First-principles data

AlMe3 adsorbed on bare In0.5Ga0.5As(110) (coverage 0.69 per nm², intact) was studied in r²SCAN+rVV10 (remark: the alloy is an ordered stand-in), where its shortest Al-As bond length between adsorbate and surface equals 2.52 angstrom, its shortest C-Ga bond length between adsorbate and surface equals 2.07 angstrom and its largest change in aluminum-carbon bond length on adsorption equals 0.318 angstrom.